Calculated properties

[HSE06-D3(BJ)//r²SCAN+rVV10 with a CCSD(T) cluster correction] Si(100)-(2×1):H with one H on each dimer atom, etch step (*Si)2(*SiH)SiH + CF2(g) → (*Si)2SiH-CF2-*SiH (CF2 inserting into the Si-Si dimer bond), periodic surface cell, 1.18 nm² in area (remark: r2SCAN+rVV10 missed its lab check on barriers): energy barrier from the adsorbed state = 0.84 eV, ETS relative to the separated reactants = 0.71 eV, reverse activation energy = 2.98 eV, effective activation energy Ea,eff (largest uphill climb from any state to a later one) = 0.84 eV
[HSE06-D3(BJ)//r²SCAN+rVV10 with a CCSD(T) cluster correction] α-cristobalite SiO2(101) at a single-silanol coverage of 4.9 groups/nm², etch step (*O)3SiF + SF4(g) → (*O)2SiF2 + *OSF3 (SF4 breaking the Si-O back bond), simulation box with 1.63 nm² in-plane area (remark: r2SCAN+rVV10 missed its lab check on barriers): activation energy Ea with respect to the adsorbed reactant state = 1.42 eV, ETS (relative to separated reactants) = 0.90 eV, reverse activation energy = 0.34 eV